Simulation summary

## amorphous In-Ga-Zn-O (In:Ga:Zn = 10:1:1), Ga atom (bonded to 4 O; 3.70 Å from the defect) at interstitial H (charge -1; as H on metal; nearest metals In at 1.8 Å, In at 2.1 Å, In at 2.9 Å, In at 2.9 Å and In at 3.2 Å)
DFT-r2SCAN results
remark: such values missed their lab check; a learned potential made the glass; usually not the lowest form at this charge
⁷¹Ga quadrupolar coupling constant C_Q: -9.9 MHz
EFG asymmetry parameter η: 0.21

## a single Mo adatom on W(110) with Ga in a quarter of its top layer
transition-state theory on RPBE with r2SCAN+rVV10's prefactor results
remark: not checked against measurements; the added element's arrangement is assumed
hop frequency per pathway in the easiest direction at 25 °C: 6.6e-13 s⁻¹
hop frequency per pathway in the easiest direction at 100 °C: 5.5e-08 s⁻¹
hop frequency per pathway in the easiest direction at 250 °C: 0.023 s⁻¹
hop frequency per pathway in the easiest direction at 400 °C: 30 s⁻¹

## InGaZnO4 [P2/m, No. 10], Rh substitutional on Ga (RhGa), cation-ordered structure, total magnetic moment 1 μB for q = +1 and 2 μB for q = 0
HISS results
remark: such barriers missed their lab check, and real ones can be far lower
classical activation energy for electron capture at charge +1, from the CC diagram: 0.15 eV
Marcus-theory energy barrier to electron capture, initial charge +1: 0.18 eV
classical thermal barrier for hole capture from the 1D configuration-coordinate model, starting charge state 0: 0.05 eV
non-radiative hole-capture barrier by Marcus theory, starting from charge state 0: 0.03 eV

## anosovite-type Ta3N5, Cr substitutional on Ta (CrTa), site 8f (6 × N, mean bond length 2.09 Å)
DD-RSH-CAM results
remark: a charge may not be stable; this method missed its lab check on levels
zero-phonon line for electron capture in charge state -1: 1.70 eV
relaxation energy E_rel (electron capture, initial charge -1): 0.79 eV
average phonon energy for electron capture in charge state -1: 76 meV
lower limit of the Huang-Rhys parameter for electron capture at q = -1: 10.4
classical activation energy for non-radiative electron capture by a centre of charge -1: 0.26 eV
vertical emission energy for radiative electron capture by the -1 state: 0.91 eV

## reaction Ir(Me-amd)(CO)* → Ir(Me-amd)* + CO* on Si-terminated IrSi(011) (axes b < a < c), Me-amd: N,N'-dimethylacetamidinate
r2SCAN+rVV10//rev-vdW-DF2 results
remark: this method puts whole depositions too far uphill
surface reaction energy ΔE, each adsorbate in its own cell: 0.63 eV

## single interstitial Ru atom in a-SiOCN:H with 11% H, in the 0 charge state, mean over the most stable site of each cell
DFT-r2SCAN results
remark: the glass is a bond-switching model
net atomic charge of Ru from Bader analysis: -0.15 e
spin moment of the whole cell (N↑ − N↓): 0.7 Bohr magnetons

## polar orthorhombic (Pca21) HfO2 with Mg on 3.12% of the cation sites and compensating vacancies on 1.56% of the O sites, (111) film at 0% biaxial strain, one quasi-random Hf31MgO63 cell
DFT-PBEsol results
remark: not checked against measurements
cell length a: 5.223 angstrom
unit-cell parameter b: 5.022 angstrom
lattice parameter c: 5.050 angstrom

## α-quartz SiO2, Ir interstitial defect (Ir_i), total spin moment of 1 μB in the 0 charge state and 0 μB in the -1 charge state
HISS results
remark: such values missed their lab check
vertical transition energy for radiative electron capture, initial charge state 0: 1.43 eV
vertical excitation energy from the defect level to the CBM, initial charge state -1: 4.09 eV
vertical PL energy, valence band hole captured by the defect at q = -1: 4.88 eV
E_abs for hole photoemission to the valence band from q = 0 (vertical): 7.54 eV

## Cu at the Σ11 (332)[1-10] symmetric tilt grain boundary in bcc Mo, 1 solute atom per 0.93 nm²
DFT-r2SCAN results
remark: not checked against measurements
segregation energy to the free surface, referenced to a substitutional solute in bulk Mo, most favourable site on either fracture surface (negative favours segregation): -1.39 eV

## Al-terminated CsCl-type NiAl(100) with 16.0 O atoms per nm², deposited at random and annealed, mean of 2 realizations, slab cross-section 131 Å²
PBEsol + Boltzmann transport results
remark: the same calculation in r2SCAN missed its lab check on pure metals
complement of the specularity parameter, 1 - p (0 for specular scattering): 0.455
resistivity size-effect coefficient per surface, Δρ × t, thick-film limit: 5.22 μΩ cm nm

## cubic diamond (C), substitutional K impurity (KC), charge state +1, 2 unpaired electrons, free-carrier scattering neglected, defect concentration 1 × 10²⁰ cm⁻³
r2SCAN + T-matrix and Boltzmann transport results
remark: this method missed its lab check on dopants that give free carriers; leaves out scattering by the defect's spin or reorientation
avg. phonon-defect scattering rate (ΔM only, f = 4 THz): 0.25 ns⁻¹
avg. phonon-defect scattering rate (ΔM only, f = 6 THz): 1.6 ns⁻¹
avg. phonon-defect scattering rate (ΔM only, f = 8 THz): 7.4 ns⁻¹
avg. phonon-defect scattering rate (ΔM only, f = 12 THz): 140 ns⁻¹
avg. phonon-defect scattering rate (ΔM only, f = 16 THz): 130 ns⁻¹
avg. phonon-defect scattering rate (ΔM only, f = 24 THz): 70 ns⁻¹

## polar Pca2₁ ZrO2 containing Ca on 3.12% of cation sites together with compensating O-site vacancies on 1.56% of O sites, stress-free, one Zr31CaO63 SQS, homogeneous ferroelectric reversal, oxygen shifting across the cation planes via the Pbcm phase
HSE06 on r2SCAN+rVV10 geometries results
remark: not checked against measurements
transition-state energy for polarization switching, relative to the initial polar state: 163.3 meV per formula unit

## gas-phase reaction In(OiPr)3 + NH3 → In(NH2)(OiPr)2 + iPrOH
ωB97M-V//PBE0-D3(BJ) results
remark: not checked against measurements; the saddle lies below the separated products; the reactants first form a complex; the barrier from the reactants' complex may be much higher
one-step activation enthalpy at 298 K relative to the separated reactants: -37.3 kJ/mol
Gibbs free energy of activation at 298 K and 1 bar (one step, relative to separated reactants): 7 kJ/mol
Gibbs free energy of activation at 500 K and 1 bar (one step, relative to separated reactants): 38 kJ/mol
Gibbs free energy of activation at 700 K and 1 bar (one step, relative to separated reactants): 67 kJ/mol

## H2SO5 oxidation of the Si–H bond of the Si model cluster Si(SiH3)3–H in water, 3 extra waters included explicitly, relative to the preassociated etchant at 1 M, single-step oxidation path
ωB97M-V/SMD//B3LYP-D4 results
remark: this method missed its lab check; probably too high, as this functional overestimates saddles with a long O-O bond
electronic energy of the transition state relative to the separated reactants (Si-O forms, H-O forms, Si-H breaks, O-O breaks and H transfer): 95.7 kJ/mol

## one Kr atom on free-standing graphene with a six-atom hole (one ring) whose 6 rim atoms each carry one H
transition-state theory on rev-vdW-DF2 on r2SCAN+rVV10 geometries results
remark: not checked against measurements; rough, by a factor of ten or more; no tunnelling
log10 of the crossing frequency in s⁻¹ through a single pore from the gas at 1 bar, 25 °C: -41.6
log10 of the crossing frequency in s⁻¹ through a single pore from the gas at 1 bar, 400 °C: -15.2

## amorphous In-Ga-Zn-O (In:Ga:Zn = 3:1:1), O atom (bonded to 1 In and 2 Ga; 3.27 Å from the defect) at an O vacancy holding one H (charge -1; as H on metal; the missing O was bonded to 3 In and 1 Ga; nearest metals Ga at 1.4 Å, In at 2.0 Å, In at 2.5 Å, In at 3.6 Å and Ga at 3.9 Å)
DFT-r2SCAN results
remark: such values missed their lab check; a learned potential made the glass; metals trap two of the electrons, and in HSE06 such forms are almost never as stable as charge +1
¹⁷O NMR quadrupolar coupling parameter C_Q: 6.11 MHz
EFG asymmetry parameter η: 0.29